At the r2SCAN shifted to the HSE06 gap level, trigonal InSrLiF6 in P312, trigonal shows an E_onset (direct absorption, α = 1/μm) of 7.99 eV, a calculated absorption edge offset above E_g of 0.16 eV, an E_onset (direct absorption, α = 10/μm) of 8.42 eV, an α at 589 nm (direct transitions only) of 0.00 per μm and a maximum theoretical PV efficiency for a 0.5-micrometer-thick absorber (direct absorption only) of 0.0 %. At the HSE06 level, Rb2TlGa3F12 in R-3m shows a calculated band gap of 5.98 eV.